Calculated properties

Task: estimate the HISS result for V_O with added H near the a-SiO₂/a-InGaZnO₄ interface (1.3 Å into the a-InGaZnO₄ from interface 1) (remark: one site in one model; a lower structure may be missing; the passivant doesn't stay bonded at the defect; includes a wider rearrangement of the stack; not checked against measurements).
Answer: DFT reaction energy of passivation against H₂ molecules, E_F at mid-gap in amorphous InGaZnO₄ (negative values exothermic) -2.08 eV

Task: estimate the r2SCAN + spin-orbit coupling result for Pd₃Pb₂Se₂ (space group R3̄m) (r²SCAN geometry).
Answer: G/A (ballistic) across (0001) 0.207 ×10¹⁵ S/m², G/A (ballistic) across (101̄0) 0.183 ×10¹⁵ S/m², G/A (ballistic) across (112̄0) 0.180 ×10¹⁵ S/m² and G/A (ballistic) across (101̄1) 0.188 ×10¹⁵ S/m²